Computed values

compound, symmetry, case, method, remark, photoluminescence linewidth at 0 K for recombination of a valence-band hole with the defect in charge state -2 [eV]
monoclinic HfO2, P2_1/c, "Ru at an interstitial site (Ru_i), spin magnetic moments of 1 and 0 μB in charge states -1 and -2, respectively", HSE06, one charge is never the lowest (negative U); the host also self-traps holes; such values missed their lab check, 0.49